Relaxed structures from a DFT study of an O vacancy near the interface of amorphous Al2O3 on SnO(001)

They can include metastable forms and reference structures, such as a clean host or a free molecule. Learned potentials proposed many of the starting structures, and made any amorphous part.

A periodic cell (Al50O122Sn48, charge +1, net moment 1 μB), relaxed in r2SCAN+rVV10:
220
Lattice="10.7281 0 0 0 10.7281 0 0 0 28.4067" pbc="T T T"
Sn 9.889 4.786 1.633
Sn 7.13 7.381 1.649
Sn 7.052 1.985 1.665
Sn 1.729 2.062 1.693
Sn 4.482 4.63 1.666
Sn 9.697 10.172 1.651
Sn 1.81 7.485 1.855
Sn 4.286 10.009 1.875
O 8.5 3.408 2.673
O 5.647 0.593 2.844
O 0.296 0.797 2.827
O 5.878 5.959 2.787
O 3.185 6.053 2.796
O 8.551 6.093 2.787
O 5.709 8.63 2.821
O 8.394 8.768 2.813
O 0.345 8.856 2.806
O 2.957 0.684 2.935
O 8.319 0.738 2.925
O 5.814 3.275 2.912
O 3.134 3.358 2.898
O 0.437 3.485 2.87
O 0.513 6.163 2.861
O 3.028 8.712 3.145
Sn 7.202 4.674 3.938
Sn 9.742 2.116 3.969
Sn 1.81 4.729 4.013
Sn 4.503 7.285 4.047
Sn 9.785 7.459 3.968
Sn 7.054 10.051 4.007
Sn 4.407 2.004 4.052
Sn 1.594 10.155 4.083
Sn 7.108 1.934 6.509
Sn 1.748 1.963 6.515
Sn 4.534 4.596 6.514
Sn 9.897 4.656 6.5
Sn 1.802 7.327 6.512
Sn 7.166 7.304 6.509
Sn 4.373 9.96 6.518
Sn 9.731 10.015 6.512
O 0.341 0.635 7.625
O 5.703 0.566 7.62
O 3.164 3.268 7.636
O 8.53 3.293 7.584
O 3.207 5.954 7.614
O 8.57 5.982 7.641
O 5.75 8.613 7.62
O 0.378 8.678 7.6
O 3.017 0.586 7.667
O 8.38 0.615 7.703
O 5.846 3.249 7.72
O 0.474 3.318 7.701
O 5.894 5.929 7.663
O 0.533 5.997 7.68
O 3.073 8.631 7.742
O 8.434 8.658 7.704
Sn 4.434 1.908 8.809
Sn 9.794 1.96 8.793
Sn 1.854 4.633 8.8
Sn 7.224 4.609 8.796
Sn 4.488 7.272 8.804
Sn 9.851 7.322 8.802
Sn 1.692 9.992 8.804
Sn 7.055 9.975 8.81
Sn 9.944 4.481 11.246
Sn 1.78 1.813 11.264
Sn 7.114 1.851 11.339
Sn 4.633 4.521 11.287
Sn 1.911 7.231 11.29
Sn 7.141 7.248 11.305
Sn 9.723 9.95 11.291
Sn 4.374 9.888 11.372
O 3.244 3.147 12.317
O 0.32 0.527 12.378
O 8.582 3.193 12.39
O 0.611 5.875 12.427
O 3.288 5.854 12.386
O 8.644 5.88 12.351
O 0.382 8.554 12.356
O 2.998 0.496 12.518
O 5.689 0.515 12.476
O 8.357 0.494 12.51
O 0.54 3.184 12.464
O 5.974 5.87 12.48
O 5.772 8.569 12.467
O 5.896 3.198 12.578
O 3.076 8.534 12.616
O 8.457 8.535 12.581
Sn 9.898 7.189 13.361
Sn 1.964 4.467 13.513
Sn 9.841 1.875 13.626
Sn 7.282 4.533 13.632
Sn 4.431 1.863 13.658
Sn 4.516 7.176 13.69
Sn 1.672 9.919 13.656
Sn 7.053 9.915 13.664
O 10.496 4.558 15.61
Al 10.42 6.516 15.873
O 1.528 6.246 16.059
O 3.107 8.791 16.423
Al 1.392 4.515 16.513
O 0.124 8.186 16.659
O 8.962 6.054 16.919
Al 1.901 7.706 16.945
O 2.614 3.477 17.041
Al 9.545 4.376 17.088
O 8.893 0.036 17.287
O 0.585 1.595 17.294
O 8.647 2.962 17.567
Al 9.886 9.286 17.616
Al 3.886 9.773 17.59
O 5.828 4.041 17.67
Al 9.711 1.511 17.843
Al 2.207 1.99 17.803
O 3.413 0.692 17.905
O 0.301 4.685 18.046
O 8.331 8.535 17.977
O 5.669 9.4 17.997
Al 7.347 10.209 18.177
Al 6.977 2.97 18.368
Al 8.381 6.839 18.385
O 4.393 6.69 18.502
O 6.72 1.229 18.706
O 1.747 7.096 18.655
O 6.786 6.634 18.944
Al 5.759 5.144 19.016
Al 5.561 7.902 18.996
O 3.068 9.306 19.117
O 10.722 9.419 19.196
Al 0.515 5.895 19.349
O 9.601 1.216 19.565
O 9.478 6.171 19.593
O 2.212 1.931 19.678
Al 3.247 6.162 19.692
Al 3.031 0.27 19.817
O 7.098 4.069 19.808
Al 1.574 8.579 19.92
O 7.684 10.108 19.975
O 1.908 5.007 20.194
O 4.593 5.154 20.44
Al 9.539 10.065 20.423
Al 6.438 0.77 20.47
O 4.574 0.57 20.666
O 5.696 8.384 20.738
Al 2.123 3.3 20.797
O 0.554 7.271 20.784
Al 10.002 2.01 21.023
O 3.001 7.34 21.063
O 1.882 9.981 21.105
O 8.956 8.465 21.309
O 6.259 2.283 21.448
Al 9.447 6.684 21.359
O 0.591 3.034 21.585
Al 7.265 3.875 21.568
Al 7.245 8.992 21.551
O 10.055 0.395 21.805
O 8.865 3.124 21.796
O 3.582 3.164 21.809
O 7.905 5.802 21.924
Al 4.463 7.905 21.932
Al 4.631 1.78 21.975
Al 1.511 6.428 22.07
O 6.862 10.664 22.123
Al 4.383 4.844 22.214
O 10.615 5.571 22.371
O 5.031 6.493 22.773
Al 2.075 9.453 22.76
Al 10.135 3.868 22.861
O 2.682 5.303 22.874
O 6.055 4.325 23.026
O 3.837 9.185 22.994
O 6.97 8.222 23.14
Al 6.781 6.343 23.18
O 1.421 7.828 23.269
Al 10.501 0.561 23.498
Al 7.394 0.611 23.622
O 4.395 1.061 23.572
O 10.495 2.271 23.929
O 1.34 10.584 23.874
O 7.308 2.273 24.138
O 8.965 10.691 24.146
O 9.13 4.381 24.288
Al 4.662 9.972 24.368
O 4.034 3.675 24.645
Al 2.718 4.841 24.583
Al 5.886 3.351 24.675
O 6.422 10.398 24.84
O 7.222 6.641 24.94
Al 6.941 8.472 24.929
Al 1.313 7.437 24.977
Al 3.753 1.826 25.104
O 1.147 4.241 25.077
O 5.141 8.383 25.257
Al 8.41 2.99 25.425
O 2.776 6.453 25.395
Al 10.286 4.904 25.488
Al 0.505 2.455 25.575
O 10.524 6.648 25.622
O 2.123 1.818 25.71
O 3.59 10.579 25.651
Al 1.683 10.705 25.84
O 5.314 2.043 25.897
O 7.024 4.052 25.919
O 1.289 8.891 25.872
Al 9.112 10.646 25.934
O 10.705 0.635 26.036
O 8.463 8.919 26.061
Al 4.204 7.23 26.249
Al 6.333 0.749 26.447
O 8.037 1.234 26.427
O 9.908 3.38 26.418
Al 6.856 5.717 26.38
Al 9.5 7.624 26.784
O 5.291 6.084 26.907
O 3.376 8.251 27.415
Al 3.874 9.996 27.436
O 5.535 10.483 27.577
Al 1.56 8.686 27.672
O 2.106 10.405 27.7
O 10.62 8.148 27.977

A periodic cell (Al50O122Sn48, charge +2), relaxed in r2SCAN+rVV10:
220
Lattice="10.7281 0 0 0 10.7281 0 0 0 28.4067" pbc="T T T"
Sn 9.867 4.762 1.637
Sn 7.123 7.378 1.649
Sn 1.759 2.01 1.708
Sn 7.072 1.968 1.675
Sn 4.456 4.613 1.677
Sn 9.754 10.136 1.654
Sn 1.814 7.438 1.858
Sn 4.33 9.981 1.879
O 8.494 3.403 2.735
O 5.849 5.954 2.794
O 8.52 6.082 2.804
O 0.374 8.814 2.85
O 8.427 8.757 2.824
O 5.698 0.582 2.879
O 8.367 0.729 2.94
O 0.349 0.753 2.88
O 3.125 3.32 2.942
O 5.806 3.269 2.915
O 0.43 3.444 2.866
O 3.161 6.001 2.87
O 0.482 6.123 2.885
O 5.749 8.623 2.896
O 3.009 0.648 2.98
O 3.054 8.665 3.162
Sn 7.179 4.67 3.939
Sn 9.768 2.087 3.978
Sn 1.786 4.684 4.024
Sn 9.784 7.431 3.97
Sn 7.099 10.041 4.016
Sn 4.43 1.983 4.064
Sn 4.502 7.266 4.067
Sn 1.642 10.109 4.103
Sn 1.771 1.938 6.502
Sn 7.13 1.922 6.498
Sn 4.503 4.592 6.503
Sn 9.864 4.637 6.488
Sn 1.798 7.302 6.504
Sn 7.163 7.294 6.502
Sn 4.425 9.955 6.512
Sn 9.78 9.992 6.503
O 0.393 0.608 7.634
O 5.759 0.564 7.633
O 3.151 3.256 7.643
O 8.515 3.28 7.604
O 3.172 5.939 7.629
O 5.859 5.925 7.648
O 8.535 5.966 7.643
O 5.786 8.608 7.64
O 0.411 8.652 7.617
O 3.074 0.573 7.655
O 8.433 0.6 7.674
O 5.833 3.247 7.677
O 0.458 3.295 7.657
O 0.495 5.969 7.659
O 3.104 8.617 7.699
O 8.466 8.644 7.678
Sn 4.455 1.905 8.803
Sn 9.817 1.943 8.786
Sn 1.823 4.61 8.793
Sn 7.193 4.599 8.791
Sn 4.484 7.265 8.803
Sn 9.847 7.302 8.799
Sn 1.74 9.974 8.801
Sn 7.106 9.968 8.809
Sn 9.927 4.479 11.242
Sn 1.798 1.809 11.258
Sn 7.137 1.849 11.328
Sn 4.614 4.528 11.274
Sn 1.903 7.231 11.278
Sn 7.143 7.242 11.297
Sn 9.764 9.942 11.285
Sn 4.41 9.894 11.361
O 3.239 3.15 12.301
O 8.623 5.878 12.344
O 0.362 0.519 12.369
O 0.534 3.179 12.424
O 8.576 3.189 12.387
O 0.582 5.867 12.389
O 3.267 5.862 12.366
O 0.404 8.543 12.358
O 3.041 0.497 12.493
O 5.731 0.52 12.461
O 8.399 0.489 12.476
O 5.893 3.204 12.527
O 5.951 5.871 12.454
O 8.479 8.532 12.532
O 5.794 8.57 12.455
O 3.098 8.541 12.566
Sn 9.897 7.182 13.363
Sn 1.945 4.471 13.51
Sn 4.449 1.872 13.645
Sn 9.862 1.872 13.621
Sn 7.264 4.533 13.625
Sn 7.089 9.915 13.649
Sn 4.509 7.181 13.679
Sn 1.711 9.916 13.656
O 10.491 4.566 15.616
Al 10.419 6.523 15.897
O 1.527 6.25 16.057
O 3.103 8.797 16.405
Al 1.375 4.527 16.55
O 0.12 8.197 16.646
O 8.953 6.063 16.918
O 2.604 3.468 17
Al 1.903 7.713 16.953
Al 9.532 4.384 17.099
O 8.885 0.041 17.281
O 0.571 1.609 17.279
O 8.635 2.966 17.557
Al 9.878 9.292 17.622
Al 3.879 9.78 17.585
O 5.825 4.048 17.667
Al 9.701 1.516 17.846
Al 2.198 1.992 17.793
O 3.407 0.699 17.884
O 8.323 8.54 17.973
O 5.66 9.404 17.989
O 0.289 4.699 18.054
Al 7.338 10.217 18.185
Al 6.969 2.975 18.373
Al 8.369 6.848 18.392
O 4.374 6.704 18.497
O 6.712 1.234 18.706
O 1.729 7.105 18.652
O 6.771 6.64 18.937
Al 5.754 5.147 19.021
Al 5.548 7.909 18.997
O 3.049 9.318 19.104
O 10.712 9.425 19.198
Al 0.506 5.909 19.367
O 9.59 1.228 19.565
O 9.466 6.177 19.596
O 2.207 1.941 19.665
Al 3.243 6.169 19.7
Al 3.022 0.278 19.817
O 7.093 4.076 19.808
Al 1.569 8.586 19.926
O 7.676 10.115 19.977
O 1.905 5.011 20.184
O 4.589 5.163 20.441
Al 9.529 10.068 20.431
Al 6.431 0.779 20.475
O 4.565 0.582 20.664
O 5.686 8.395 20.735
Al 2.113 3.305 20.794
O 0.545 7.277 20.787
Al 9.988 2.022 21.026
O 2.99 7.354 21.059
O 1.88 9.991 21.104
O 8.944 8.471 21.314
O 6.251 2.295 21.449
Al 9.429 6.689 21.368
O 0.579 3.046 21.577
Al 7.256 3.887 21.575
Al 7.232 9.002 21.56
O 10.047 0.404 21.804
O 8.854 3.132 21.807
O 3.571 3.173 21.808
O 7.888 5.81 21.926
Al 4.455 7.914 21.933
Al 4.623 1.792 21.976
Al 1.497 6.44 22.081
O 6.854 10.677 22.128
Al 4.372 4.851 22.22
O 10.602 5.58 22.371
O 5.014 6.501 22.773
Al 2.07 9.465 22.761
Al 10.126 3.878 22.871
O 2.666 5.311 22.879
O 6.045 4.336 23.032
O 3.831 9.195 22.994
O 6.944 8.236 23.144
Al 6.762 6.347 23.187
O 1.418 7.84 23.273
Al 10.491 0.576 23.495
Al 7.383 0.632 23.627
O 4.389 1.073 23.573
O 10.501 2.285 23.926
O 1.332 10.6 23.87
O 8.955 10.711 24.148
O 7.3 2.29 24.163
O 9.13 4.391 24.304
Al 4.661 9.982 24.36
Al 2.708 4.856 24.591
Al 5.885 3.384 24.698
O 4.028 3.695 24.652
O 6.413 10.414 24.849
O 7.193 6.645 24.935
Al 6.939 8.471 24.939
Al 1.317 7.446 24.982
Al 3.749 1.852 25.097
O 1.139 4.257 25.096
O 5.135 8.406 25.285
Al 8.399 3.014 25.446
O 2.789 6.464 25.409
Al 10.273 4.927 25.514
Al 0.5 2.474 25.572
O 10.541 6.666 25.639
O 3.58 10.586 25.639
O 2.119 1.83 25.711
Al 1.673 10.726 25.817
O 5.302 2.06 25.908
O 7.02 4.078 25.943
O 1.303 8.913 25.86
Al 9.103 10.647 25.932
O 10.698 0.643 26.041
O 8.461 8.923 26.075
Al 4.224 7.226 26.273
Al 6.321 0.758 26.444
O 9.905 3.384 26.434
Al 6.931 5.76 26.435
O 8.027 1.229 26.456
Al 9.451 7.573 26.83
O 5.348 6.134 26.97
O 3.366 8.252 27.436
Al 3.864 9.997 27.383
Al 1.548 8.707 27.636
O 5.503 10.526 27.607
O 2.114 10.416 27.713
O 10.626 8.152 27.992

A periodic cell (Al50O122Sn48, charge +2), relaxed in r2SCAN+rVV10:
220
Lattice="10.7281 0 0 0 10.7281 0 0 0 28.4067" pbc="T T T"
Sn 9.894 4.737 1.623
Sn 7.157 7.259 1.608
Sn 9.72 10.149 1.637
Sn 7.059 1.919 1.658
Sn 1.728 2.06 1.7
Sn 4.483 4.569 1.672
Sn 1.847 7.481 1.909
Sn 4.281 9.97 1.862
O 8.498 3.335 2.643
O 5.729 8.536 2.702
O 8.408 8.683 2.712
O 5.652 0.507 2.833
O 0.306 0.792 2.823
O 5.902 5.878 2.769
O 3.205 6.042 2.79
O 8.563 6.02 2.787
O 0.528 6.156 2.832
O 0.374 8.855 2.814
O 2.965 0.667 2.904
O 8.328 0.662 2.914
O 5.81 3.196 2.892
O 3.131 3.342 2.913
O 0.432 3.48 2.876
O 3.071 8.708 3.168
Sn 7.211 4.596 3.937
Sn 9.789 7.425 3.947
Sn 9.738 2.077 3.973
Sn 1.809 4.71 4.026
Sn 4.555 7.246 4.03
Sn 7.066 9.957 3.957
Sn 4.411 1.952 4.055
Sn 1.606 10.159 4.096
Sn 1.755 1.945 6.52
Sn 7.115 1.877 6.51
Sn 4.54 4.557 6.516
Sn 9.903 4.626 6.506
Sn 7.182 7.247 6.51
Sn 1.815 7.306 6.513
Sn 4.386 9.921 6.518
Sn 9.742 9.985 6.514
O 5.714 0.511 7.625
O 0.35 0.618 7.616
O 3.169 3.244 7.639
O 8.532 3.245 7.564
O 3.216 5.929 7.6
O 5.766 8.557 7.603
O 0.394 8.659 7.594
O 3.026 0.562 7.651
O 8.39 0.567 7.706
O 5.85 3.195 7.703
O 0.478 3.302 7.699
O 5.903 5.872 7.659
O 8.582 5.935 7.655
O 0.543 5.979 7.669
O 3.087 8.606 7.74
O 8.45 8.613 7.686
Sn 4.441 1.869 8.809
Sn 9.8 1.929 8.792
Sn 1.862 4.614 8.802
Sn 7.229 4.555 8.796
Sn 4.501 7.234 8.802
Sn 9.864 7.293 8.803
Sn 7.067 9.921 8.81
Sn 1.704 9.971 8.802
Sn 9.949 4.455 11.249
Sn 1.788 1.793 11.267
Sn 7.121 1.813 11.342
Sn 4.638 4.485 11.293
Sn 1.92 7.206 11.287
Sn 7.145 7.205 11.302
Sn 9.732 9.931 11.284
Sn 4.384 9.853 11.37
O 3.247 3.121 12.334
O 0.389 8.538 12.345
O 0.329 0.51 12.375
O 8.587 3.162 12.384
O 3.292 5.824 12.386
O 8.65 5.849 12.358
O 0.617 5.859 12.426
O 3.008 0.468 12.51
O 5.699 0.471 12.48
O 8.369 0.464 12.516
O 0.546 3.168 12.466
O 5.978 5.827 12.484
O 5.78 8.525 12.462
O 5.902 3.154 12.579
O 3.084 8.506 12.613
O 8.463 8.506 12.558
Sn 9.904 7.172 13.349
Sn 1.967 4.447 13.513
Sn 9.846 1.849 13.624
Sn 7.288 4.495 13.634
Sn 1.68 9.895 13.647
Sn 4.439 1.824 13.66
Sn 4.522 7.144 13.688
Sn 7.063 9.874 13.66
O 10.492 4.573 15.612
Al 10.417 6.53 15.865
O 1.525 6.263 16.058
O 3.112 8.807 16.437
Al 1.396 4.529 16.494
O 0.121 8.201 16.664
O 8.964 6.073 16.927
Al 1.898 7.724 16.936
O 2.615 3.502 17.054
Al 9.546 4.394 17.088
O 8.885 0.054 17.29
O 0.586 1.607 17.298
O 8.644 2.984 17.578
Al 9.883 9.307 17.61
Al 3.889 9.788 17.601
O 5.824 4.064 17.683
Al 9.707 1.531 17.833
Al 2.206 2.012 17.799
O 3.411 0.709 17.919
O 0.304 4.698 18.048
O 8.333 8.557 18.001
O 5.67 9.422 18.026
Al 7.348 10.23 18.188
Al 6.973 2.99 18.373
Al 8.386 6.857 18.39
O 4.409 6.715 18.515
O 6.716 1.25 18.721
O 1.755 7.118 18.658
Al 5.758 5.171 19.023
O 6.798 6.652 18.971
Al 5.577 7.922 19.017
O 3.068 9.329 19.134
O 10.722 9.446 19.194
Al 0.515 5.916 19.334
O 9.597 1.231 19.559
O 9.481 6.186 19.606
O 2.211 1.961 19.682
Al 3.246 6.198 19.688
Al 3.029 0.301 19.806
O 7.085 4.083 19.825
Al 1.561 8.616 19.912
O 7.682 10.132 19.996
O 1.904 5.048 20.217
Al 9.538 10.096 20.414
Al 6.429 0.779 20.475
O 4.593 5.192 20.456
O 4.566 0.591 20.672
Al 2.124 3.33 20.792
O 0.553 7.303 20.783
O 5.712 8.388 20.774
Al 10.004 2.041 21.003
O 3.006 7.359 21.078
O 1.875 10.022 21.111
O 8.968 8.493 21.321
Al 9.459 6.715 21.362
O 6.264 2.286 21.479
O 0.587 3.067 21.579
Al 7.262 3.889 21.575
Al 7.259 8.999 21.575
O 10.06 0.429 21.799
O 8.863 3.139 21.8
O 3.58 3.193 21.815
Al 4.46 7.918 21.946
Al 4.619 1.801 21.97
O 7.917 5.824 21.955
Al 1.524 6.448 22.04
O 6.822 10.653 22.144
Al 4.387 4.879 22.217
O 10.627 5.605 22.395
Al 10.132 3.897 22.847
O 5.052 6.528 22.82
Al 2.076 9.497 22.755
O 2.688 5.337 22.876
O 6.045 4.344 23.039
O 3.835 9.205 23.012
Al 6.81 6.373 23.217
O 1.418 7.874 23.247
O 7.049 8.224 23.199
Al 10.502 0.613 23.48
Al 7.372 0.647 23.605
O 4.384 1.086 23.58
O 10.518 2.318 23.936
O 1.305 10.573 23.921
O 8.957 0.061 24.143
O 7.287 2.302 24.134
O 9.101 4.412 24.275
Al 4.663 10.001 24.377
Al 5.847 3.33 24.637
O 4.007 3.692 24.641
Al 2.704 4.867 24.573
Al 1.295 7.449 24.92
O 6.434 10.428 24.863
Al 6.977 8.519 24.972
Al 3.712 1.851 25.096
O 1.141 4.282 25.099
O 7.235 6.675 25.071
O 2.736 6.508 25.346
O 5.163 8.407 25.27
Al 8.382 3.04 25.414
Al 10.27 4.941 25.46
Al 0.492 2.51 25.596
O 10.495 6.677 25.581
O 3.525 10.554 25.637
O 2.1 1.84 25.731
Al 1.624 0.014 25.872
Al 9.072 0.061 25.923
O 5.27 2.055 25.89
O 6.964 4.059 25.913
O 0.957 8.857 25.936
O 10.676 0.709 26.081
O 8.573 9.024 26.06
Al 4.14 7.28 26.19
Al 6.587 5.666 26.315
O 7.995 1.339 26.439
O 9.873 3.444 26.41
Al 6.309 0.798 26.466
Al 10.02 8.108 26.551
O 5.066 6.022 26.874
O 3.314 8.29 27.338
Al 3.846 10.03 27.436
O 5.512 10.492 27.552
O 2.059 10.402 27.679
Al 1.597 8.674 27.844
O 10.669 8.096 28.126

A periodic cell (Al50O122Sn48, charge +2), relaxed in r2SCAN+rVV10:
220
Lattice="10.7281 0 0 0 10.7281 0 0 0 28.4067" pbc="T T T"
Sn 7.009 2.006 1.748
Sn 9.828 4.803 1.702
Sn 7.081 7.405 1.72
Sn 1.678 2.104 1.819
Sn 4.418 4.671 1.753
Sn 9.659 10.186 1.787
Sn 1.755 7.549 2.02
Sn 4.234 10.055 2.096
O 8.44 3.409 2.741
O 5.816 5.992 2.88
O 3.121 6.117 2.898
O 8.495 6.093 2.866
O 0.454 6.191 2.925
O 5.648 8.672 2.912
O 8.352 8.776 2.92
O 5.606 0.624 2.96
O 8.283 0.742 3.004
O 0.261 0.824 2.952
O 5.758 3.304 2.971
O 3.068 3.4 3.001
O 0.377 3.514 2.952
O 0.306 8.881 2.967
O 2.923 0.72 3.056
O 2.996 8.775 3.269
Sn 7.152 4.695 4.018
Sn 9.682 2.15 4.069
Sn 1.74 4.766 4.113
Sn 9.714 7.452 4.082
Sn 7.031 10.069 4.123
Sn 4.373 2.077 4.17
Sn 4.481 7.294 4.162
Sn 1.533 10.21 4.238
Sn 1.708 1.993 6.597
Sn 7.067 1.952 6.583
Sn 4.492 4.625 6.591
Sn 9.856 4.676 6.573
Sn 7.129 7.324 6.585
Sn 1.765 7.355 6.588
Sn 4.337 9.989 6.596
Sn 9.693 10.033 6.595
O 8.487 3.307 7.645
O 2.979 0.617 7.734
O 5.667 0.59 7.694
O 0.303 0.658 7.691
O 3.123 3.299 7.703
O 0.495 6.018 7.738
O 3.167 5.985 7.681
O 5.855 5.95 7.727
O 8.531 6 7.705
O 5.715 8.636 7.683
O 0.343 8.7 7.671
O 8.342 0.629 7.766
O 0.432 3.341 7.769
O 5.803 3.274 7.777
O 3.039 8.661 7.807
O 8.399 8.674 7.77
Sn 4.396 1.935 8.882
Sn 9.753 1.979 8.863
Sn 7.185 4.627 8.864
Sn 1.814 4.66 8.871
Sn 4.453 7.299 8.876
Sn 9.814 7.338 8.873
Sn 1.657 10.017 8.877
Sn 7.018 9.994 8.884
Sn 1.747 1.82 11.298
Sn 4.617 4.537 11.324
Sn 9.916 4.49 11.276
Sn 1.895 7.248 11.323
Sn 7.111 7.267 11.342
Sn 9.686 9.97 11.325
Sn 7.078 1.866 11.386
Sn 4.343 9.903 11.422
O 3.22 3.155 12.335
O 0.281 0.542 12.41
O 8.553 3.208 12.422
O 0.597 5.883 12.444
O 3.27 5.865 12.418
O 8.622 5.896 12.37
O 0.356 8.569 12.369
O 5.653 0.531 12.526
O 8.32 0.509 12.55
O 0.513 3.195 12.493
O 5.954 5.885 12.516
O 5.745 8.585 12.51
O 2.959 0.508 12.558
O 5.867 3.216 12.626
O 8.43 8.552 12.615
O 3.049 8.544 12.661
Sn 9.877 7.204 13.369
Sn 1.948 4.472 13.521
Sn 4.395 1.881 13.7
Sn 9.809 1.889 13.659
Sn 7.261 4.551 13.669
Sn 4.493 7.187 13.731
Sn 1.634 9.932 13.69
Sn 7.023 9.93 13.706
O 10.522 4.547 15.578
Al 10.444 6.5 15.842
O 1.552 6.237 16.037
O 3.11 8.814 16.378
Al 1.424 4.501 16.464
O 0.148 8.169 16.629
O 8.988 6.031 16.886
Al 1.926 7.708 16.9
Al 9.568 4.353 17.047
O 2.645 3.491 17.051
O 8.923 0.009 17.223
O 0.619 1.578 17.207
O 8.667 2.928 17.495
O 5.82 3.978 17.585
Al 9.91 9.268 17.572
Al 3.908 9.769 17.551
Al 2.235 1.971 17.734
Al 9.745 1.487 17.759
O 3.459 0.694 17.872
O 8.354 8.52 17.945
O 0.32 4.663 18.019
O 5.691 9.396 17.954
Al 7.376 10.192 18.114
Al 6.989 2.919 18.276
Al 8.405 6.822 18.336
O 4.378 6.761 18.38
O 6.73 1.179 18.632
O 1.757 7.104 18.619
O 6.794 6.601 18.838
Al 5.789 5.11 18.903
Al 5.602 7.885 18.914
O 3.065 9.32 19.083
O 0.012 9.402 19.162
Al 0.529 5.899 19.291
O 9.639 1.187 19.484
O 2.192 1.907 19.609
Al 3.261 6.201 19.581
O 9.507 6.185 19.556
O 7.142 4.066 19.683
Al 3.043 0.277 19.77
Al 1.577 8.588 19.887
O 7.714 10.086 19.931
O 1.921 5.049 20.172
O 4.629 5.221 20.308
Al 6.454 0.687 20.402
Al 9.541 10.046 20.365
O 4.563 0.587 20.66
Al 2.115 3.314 20.667
O 5.757 8.349 20.678
O 0.581 7.276 20.774
Al 10.038 1.983 20.936
O 3.027 7.331 21.01
O 1.918 9.97 21.1
O 6.359 2.236 21.282
Al 9.501 6.678 21.321
O 8.986 8.449 21.294
Al 7.319 3.842 21.426
O 0.624 3.014 21.51
O 3.61 3.267 21.593
Al 7.278 8.912 21.558
O 10.057 0.377 21.741
O 8.912 3.111 21.698
Al 4.701 1.943 21.8
Al 4.497 7.89 21.827
O 7.966 5.772 21.851
Al 1.572 6.378 22.006
Al 4.42 4.89 22.077
O 6.803 10.559 22.083
O 10.675 5.548 22.34
O 5.084 6.495 22.666
Al 2.126 9.419 22.734
Al 10.174 3.839 22.761
O 6.073 4.252 22.806
O 2.759 5.3 22.892
O 3.925 9.154 22.972
Al 6.801 6.203 23.1
O 1.504 7.79 23.248
O 7.066 8.114 23.197
Al 10.482 0.512 23.428
Al 7.354 0.45 23.585
O 4.556 1.791 23.551
O 10.555 2.223 23.859
O 1.282 10.463 23.87
O 7.348 2.128 24.01
O 8.959 10.614 24.092
O 9.173 4.342 24.194
Al 5.794 3.035 24.415
Al 4.726 9.522 24.503
Al 2.866 4.931 24.624
O 6.326 10.311 24.815
O 4.528 4.38 24.897
O 7.001 6.329 24.919
Al 1.335 7.384 24.925
Al 7.028 8.146 24.992
Al 3.742 1.437 25.093
O 1.28 4.215 25.079
Al 8.388 2.979 25.28
Al 10.355 4.827 25.392
O 5.227 8.142 25.434
O 3.491 10.398 25.362
Al 0.534 2.402 25.513
O 2.775 6.53 25.466
O 10.543 6.57 25.554
O 2.139 1.721 25.652
O 6.922 3.807 25.752
Al 1.617 10.61 25.809
O 5.179 1.948 25.909
Al 5.956 5.207 25.87
Al 9.061 10.637 25.868
O 10.673 0.587 26.011
O 0.966 8.771 25.953
O 8.554 8.813 25.993
O 9.912 3.325 26.303
Al 6.262 0.69 26.425
O 7.96 1.142 26.393
Al 4.15 7.168 26.484
Al 10.017 7.96 26.54
O 5.162 5.984 27.144
O 3.306 8.237 27.549
O 5.442 10.405 27.517
O 2.088 10.362 27.626
Al 3.837 9.943 27.843
Al 1.538 8.648 27.875
O 10.627 8.04 28.122
